Simulation summary

W4Ti2C3Si3 (P3m1)
functional: DFT-HSE06
theoretical band gap: 0.00 eV

Ge2O6Ti (P-31m, #162)
functional: DFT-r2SCAN
theoretical band gap: 2.54 eV